| Crystal | Symmetry | Functional | m_e* along b [mₑ] | Electron mass 22° off the [101] direction [mₑ] | Electron mass 19° off the [101̄] direction [mₑ] |
|---|---|---|---|---|---|
| NaLi₂Bi₃S₆ | C2/m | DFT (r2SCAN) | 0.21 | 0.22 | 5.3 |